Calculated properties

Crystal  System  Functional  Remark  Defect level (+4/+3) above E_V of a-In2O3 [eV]
V_O–N complex near the a-HfO2/a-In2O3 interface  1.0 Å into the amorphous HfO2 from interface 1  TASK  one site in one model; a metastable level in HSE06; the defect moves or rebonds away from this site; includes a wider rearrangement of the stack; the same calculation in HSE06 missed its lab check  1.32